r2SCAN+SOC predicts that Lu substituting for Zr (6-fold site) in hexagonal ZrO in P-62m (1 in 18) has an average DOS within approximately ±0.4 eV of the Fermi level of 0.128 states/eV per atom.
DFT (r2SCAN) predicts that Sb-site Sn (SnSb) in Rh₅Sr₂Sb₄ in Fmmm (1 out of 12) has a substitution energy E_sub of 0.01 eV.
MS-B86bl gives the (11-20) surface of PbSn2Se2Te in P3m1 (4.3 Å film) (remark: doubtful: it includes the strain energy of another functional's geometry) a surface energy σ of 0.11 J m-2.
DFT (r2SCAN) gives Pt4Cu2Al9 in P-1 an average DOS within approximately ±0.4 eV of the Fermi level of 0.203 states/eV per atom.